Computed values

Within HSE06 hybrid DFT, tetragonal AlBHfTi$_{2}$ (P4/mmm) (on the lattice of HfTi2InB) is found to have a calculated band gap of 0.00 eV.

Within SevenNet-0 (machine-learned potential), rhombohedral AlAs$_{4}$Y$_{3}$ (R3m) is found to have a volume of 31.6 Å³/atom.

Within DFT (PBEsol), monoclinic AcCsSSe (P2/m) is found to have a formation energy of -1.84 eV/atom.

tetragonal CaPt$_{2}$TiY (I$\bar{4}$m2) (on the lattice of CaScTiPt2) was studied in r2SCAN meta-GGA, where its density of states within about 0.2 eV of the Fermi level equals 0.747 states/eV per atom, its Drude plasma energy (mean over directions) equals 2.894 eV, its Drude plasma energy (in the basal plane) equals 2.898 eV, its Drude plasma energy (along c) equals 2.887 eV, its resistivity times mean free path, ρλ (mean over directions) equals 17.16 10⁻¹⁶ Ω m² and its resistivity times mean free path, ρλ (in the basal plane) equals 17.30 10⁻¹⁶ Ω m².